Computed values

Within DFT-r2SCAN, bismuth pyrotitanate (Cc) is found to have a crystal density of 7.28 g cm⁻³, a signed distance to the hull of all other phases (positive above) of 18 meV atom⁻¹ and a cohesive energy per atom of 5.49 eV/atom.
Within DFT-r2SCAN, magnesium hafnium nitride (Mg₄HfN₄) (P-43m) is found to have a crystal density of 4.72 g cm⁻³, a signed distance to the hull of all other phases (positive above) of 334 meV atom⁻¹ and a cohesive energy per atom of 4.52 eV/atom.
La6MgIn (Fm-3m) was studied in DFT-r2SCAN, where its crystal density equals 6.08 g cm⁻³, its signed distance to the hull of all other phases (positive above) equals 28 meV atom⁻¹, its cohesive energy per atom equals 3.67 eV/atom and its density of states at the Fermi energy equals 1.23 per eV per atom.
chromium(III) tantalate (P4₂/n) was studied in r2SCAN+U, where its crystal density equals 6.08 g cm⁻³ and its signed distance to the hull of all other phases (positive above) equals 98 meV atom⁻¹.
TaFeB3 (Cmcm) was studied in DFT-r2SCAN, where its crystal density equals 10.22 g cm⁻³, its signed distance to the hull of all other phases (positive above) equals 37 meV atom⁻¹, its cohesive energy per atom equals 6.77 eV/atom and its density of states at the Fermi energy equals 0.29 per eV per atom.
CeAl (Pm-3m) was studied in DFT-r2SCAN, where its crystal density equals 5.42 g cm⁻³, its signed distance to the hull of all other phases (positive above) equals 63 meV atom⁻¹, its cohesive energy per atom equals 4.13 eV/atom and its density of states at the Fermi energy equals 0.23 per eV per atom. As measured, CeAl (CeAl type, Cmcm) has a density of 5.43 g/cm³ (from lattice constants).
magnesium mercury arsenide (MgHg₃As₁₆) (P1) was studied in DFT-r2SCAN, where its crystal density equals 6.02 g cm⁻³ and its cohesive energy per atom equals 2.49 eV/atom.
vanadium iron antimonide (VFeSb) (F-43m) was studied in DFT-r2SCAN, where its crystal density equals 7.56 g cm⁻³, its signed distance to the hull of all other phases (positive above) equals 66 meV atom⁻¹, its cohesive energy per atom equals 4.09 eV/atom and its density of states at the Fermi energy equals 0.22 per eV per atom.
magnesium niobium nitride (MgNb₂N₃) (P6₃/mcm) was studied in DFT-PBEsol, where its crystal density equals 6.88 g cm⁻³, its signed distance to the hull of all other phases (positive above) equals -117 meV atom⁻¹ and its density of states at the Fermi energy equals 0.02 per eV per atom.
Within DFT-r2SCAN, gold oxide (AuO) (C2/c) is found to have a crystal density of 11.04 g cm⁻³, a signed distance to the hull of all other phases (positive above) of 4 meV atom⁻¹, a cohesive energy per atom of 3.25 eV/atom and a density of states at the Fermi energy of 0.19 per eV per atom.
Within DFT-r2SCAN, Ca2BeSi2O7 (P-421m) is found to have a crystal density of 3.12 g cm⁻³, a signed distance to the hull of all other phases (positive above) of -11 meV atom⁻¹ and a cohesive energy per atom of 6.34 eV/atom. In the lab, it shows a density of 3.03 g/cm³ (gugiaite).
Within DFT-r2SCAN, InF3 (R-3c) is found to have a crystal density of 4.83 g cm⁻³, a signed distance to the hull of all other phases (positive above) of -920 meV atom⁻¹ and a cohesive energy per atom of 4.04 eV/atom. Experimentally, it has a density of 4.39 g/cm³ (hexagonal, 298 K) and a cohesive energy of 4.31 eV per atom (heats of formation).